crystal, space group, theory, result
BaMg2Zr2O7, I4/mmm, DFT (r2SCAN), formation enthalpy -3.4 eV atom⁻¹
AsP, "R-3m, no. 166", r²SCAN+rVV10, "unscreened plasma frequency 2.20 eV; root-mean-square Fermi velocity 5.92 ×10⁵ m/s; ρ0λ product 63.3 ×10⁻¹⁶ Ω m²; ωp,min 1.47 eV; maximum Drude plasma frequency 2.49 eV; product of bulk resistivity and mean free path (ρ0λ) along the optimal axis 52.1 ×10⁻¹⁶ Ω m²"
MnCo3Ga2, "P-3m1, no. 164", DFT (r2SCAN), cell volume per atom 12 Å^3/atom
ZrGa6Al, "Cmmm, no. 65", DFT (r2SCAN), real permittivity ε′ at 633 nm -16; dielectric loss factor ε″ at 633 nm wavelength 39